DFT results

formula; space group; case; theory; remark; electron affinity χ [eV]; measured
magnesium metasilicate; -; (100)-oriented slab, about 10 Å thick (on the ordered crystal's own axes), with Ge for the outermost Si; vdW-DF2; -; 4.40; -
monoclinic PtPdRb4C4; C2/m; (010) face, 10.7 Å film; DFT-PBE; -; 1.41; -
monoclinic Mg5Se2Te3; C2/m; (100) face, 9.2 Å film; PBEsol+D3; -; 3.66; -
rhombohedral GeSi3; R3m; (11-20) face, 7.8 Å film, hydrogen-capped; DFT-PBE; -; 3.36; -
Sb2SeTe2; R3m; sheet, 1 layer; r²SCAN+D3(BJ); doubtful; 4.09; -
α-quartz silicon dioxide; P3_221; (0001) face, 5.5 Å film; r²SCAN+rVV10; -; 4.78; SiO2 (amorphous): electron affinity 0.9 eV (300 K, approximate)
trigonal LuYO3; P3m1; (11-20) face, 7.2 Å film; revPBE; -; 0.92; -
CaH4CdO4; -; two-dimensional structure; HSE06@PBE; -; 1.48; -
orthorhombic Sn2Ni2TiHf; Pmn2_1; (110) face, 3.8 Å film; DFT-PBE; -; 4.12; -
tetragonal AgYTe2; P-42_1m; (100) face, 17.3 Å film; r²SCAN+rVV10; -; 4.60; -
GeBiSbTe4; R3m; sheet, 1 layer; DFT-PBE; doubtful; 4.66; -
α-quartz-type beryllium fluoride; -; (0001) face, 7.0 Å film; DFT (r2SCAN); doubtful; 2.14; -